Simulation summary

crystal  case  theory  remark  result
amorphous SiO$_{2}$ bearing 4.1 OH groups per square nanometer  C atom (in a molecule with no bond to the surface; bonded to 2 H, N and C; one of 4 alike) of intact adsorbed Zr(NEtMe)4, areal coverage of 0.69 per square nanometer  PBEsol ΔSCF on r2SCAN+rVV10 geometries  its lab check passed, but had no case like this; one small patch, and a learned potential made the glass; the surface is metastable, as it has a lower form; at best metastable, as a reacted form is lower  C 1s XPS peak position on a binding-energy scale zeroed at the adsorbate-free surface's vacuum level and calibrated with one measured line 290.87 eV
NBN adsorbate on Ir(211)  -  r2SCAN+rVV10//rev-vdW-DF2  the same calculation in rev-vdW-DF2 missed its lab check  energy of formation from NH$_{3}$(g), BH$_{3}$(g) and H$_{2}$(g) -0.76 eV
amorphous indium zinc oxide with an atomic In:Zn ratio of 1:1  O atom (bonded to 3 In; to 3 In and 1 Zn without the defect; 2.99 Å from the defect) at an O vacancy (charge 0; the missing O was bonded to 2 In and 1 Zn; nearest metals Zn at 1.7 Å, In at 1.7 Å, In at 2.1 Å, In at 3.2 Å and In at 3.4 Å)  r²SCAN  not checked against measurements; a learned potential made the glass; with the core hole its sign may differ  initial-state ΔBE(O 1s) vs. the O mean in the defect-free film -0.04 eV; initial-state O 1s core-level binding energy shift relative to the same atom in the defect-free structure -0.16 eV
a-In–Ga–Zn–O with cation ratio In:Ga:Zn = 2:1:1  O atom (bonded to 3 In and 1 Zn; 3.82 Å from the defect) at an O vacancy holding one H (charge +1; as H on metal; the missing O was bonded to 1 In, 1 Ga and 2 Zn; nearest metals In at 1.9 Å, Zn at 2.0 Å, Zn at 2.1 Å, Ga at 2.2 Å and Ga at 3.6 Å)  r²SCAN  not checked against measurements; a learned potential made the glass; without the cell's charged background, about 0.2 eV higher per unit of positive charge; with the core hole its sign may differ  initial-state ΔBE(O 1s) vs. the O mean in the defect-free film 0.24 eV; initial-state O 1s core-level binding energy shift relative to the same atom in the defect-free structure 0.49 eV
dissociative electron capture by gaseous CH$_{2}$Br$_{2}$ to give CHBr$_{2}$⁻ and atomic hydrogen  -  CCSD(T)//ωB97X-D3(BJ)  not checked against measurements  thermodynamic threshold energy at 0 K 2.39 eV
gas-phase reaction ZnMe2(SMe2) → ZnMe2 + Me2S  -  PBE0-D3(BJ)  -  initial-state Zn-S bond length for the ligand that is lost 2.801 Å; Wiberg-Mayer bond order to the leaving group (total) 0.07; relaxed force constant of the dissociating bond 13 N/m; QTAIM charge of the leaving ligand in the reactant 0.06 e; vertical electronic dissociation energy (unrelaxed fragments) 36 kJ/mol
cubic In$_{2}$O$_{3}$  Pd replacing In, lattice site of multiplicity 8 and Wyckoff letter a, bonded to 6 O, bond lengths averaging 2.18 Å  DD-RSH-CAM  a further charge may be stable  highest stable charge state 1 e; lowest stable charge state 0.00 e
α-Si$_{3}$N$_{4}$  Be replacing Si, Wyckoff 6c, CN = 4 (N), d$_{avg}$ = 1.73 Å  DD-RSH-CAM  -  nearest-neighbour Be–N distance, charge state 0 1.68 Å; Be displacement from the ideal lattice site, charge state 0 0.08 Å; nearest-neighbour Be–N distance, charge state -1 1.70 Å; Be displacement from the ideal lattice site, charge state -1 0.09 Å; nearest-neighbour Be–N distance, charge state -2 1.73 Å; Be displacement from the ideal lattice site, charge state -2 0.01 Å